Calculated properties

HSE06 gives HgZn3STe3 (Amm2) a unit cell dimension a of 4.314 Å, a b lattice parameter of 8.580 Å and a unit-cell edge length c of 12.15 Å.
MACE-MPA-0 (machine-learned potential) gives MgYSn2 (I4/mmm, #139) (remark: without LO-TO splitting) a top zone-centre optical mode of 210 cm⁻¹.
SevenNet-0 (machine-learned potential) gives the (100) surface of YTi2Co2 (I4/mmm, #139) (film thickness 4.1 Å) a surface energy of 1.45 J/m2.
r2SCAN+D3(BJ) predicts that Zr3TaSe8 (R-3m, #166) has an E_form of -1.38 eV per atom.
HSE06 predicts that ordered Mg0.4Cd0.3Hg0.3S0.2Se0.8 (Pm, #6) (remark: doubtful: it includes the strain energy of another functional's geometry) has an enthalpy of mixing ΔH_mix from the R3m end members Mg2Cd3SSe4 and Mg2Hg3SSe4 of 0.577 meV atom⁻¹.
MS-B86bl gives V_Sn⁰ in NbPt6Sn (P4/mmm, #123) (32-atom host supercell, chemical potentials taken from the elemental phases) (remark: doubtful: it includes the strain energy of another functional's geometry) a formation enthalpy of 1.06 eV.
HSE06 predicts that TaTi15N8 (Imm2, #44) has a density of states within about 0.4 eV of the Fermi energy of 0.350 states/eV per atom.
r²SCAN predicts that the (11-20) surface of BaFeO6I (P312, #149) (film thickness 5.2 Å) (remark: not the ground state) has an electron affinity (EA) of 5.33 eV.
optB88-vdW predicts that MgSc3S (Pm-3m, #221) has a density of states within about 0.4 eV of the Fermi energy of 0.944 states/eV per atom.
PBEsol predicts that Hf_Ti in TiPtGa (P63/mmc, #194) (substituted fraction x = 1/12) has a ΔE_sub of -0.10 eV.
r²SCAN gives Li_Tl⁰ in Na2LiTlCl6 (R3, #146) (40-atom supercell) an average nearest-neighbor outward relaxation at the defect site of -0.132 Å and a maximum host-atom displacement Δr_max of 0.939 Å.
HSE12 predicts that the (11-20) surface of AgMnSe2 (P-3m1, #164) (film thickness 3.8 Å) has a max. atomic spin moment m_s of 4.302 Bohr magnetons.
HSE06 gives LiAgCuTaTe4 (P222, #16) a volume of 32.2 A^3/atom.
rVV10 gives a two-dimensional (2D) nanosheet of ZrTi2Sn2S10 (C2/m, #12) (2-layer-thick film) a reciprocal of the direction-averaged inverse hole effective mass of 0.381 m0.
r2SCAN+rVV10 predicts that V_Ba⁰ (site 1 of 2) in Ba3SiO (Imma, #74) (30-atom host supercell, chemical potentials taken from the elemental phases) has a formation enthalpy of 2.21 eV.
MS1 gives Mn4Ir2Co4NiPdGa4 (I-42m) (remark: doubtful: it includes the strain energy of another functional's geometry) an enthalpy of mixing ΔH_mix from the P-4m2 end members Mn2IrCo2NiGa2 and Mn2IrCo2PdGa2 of 0.036 meV atom⁻¹.